Calculated properties

free-standing (010) slab of monoclinic (P21/c) ZrO2 with 6 cation layers, 4 H2O adsorbed on each surface per 27 Å² cell by PBEsol on r2SCAN+rVV10 geometries (remark: not checked against measurements; some molecules are loosely bound and turn easily; sensitive to the arrangement of H) → magnitude of the difference between its faces' vacuum levels 0.02 eV
free-standing (111) slab of monoclinic (P21/c) HfO2 with 5 cation layers, 3 HCl adsorbed on each surface per 49 Å² cell by PBEsol on r2SCAN+rVV10 geometries (remark: not checked against measurements; sensitive to the arrangement of H) → magnitude of the difference between its faces' vacuum levels 0.03 eV
free-standing (100) slab of monoclinic (P21/c) Hf0.5Zr0.5O2 with 6 cation layers, layered Hf/Zr ordering, 2 adsorbed HCl per face, 27 Å² surface cell by LDA on r2SCAN+rVV10 geometries (remark: not checked against measurements; sensitive to the arrangement of H) → magnitude of the difference between its faces' vacuum levels 0.00 eV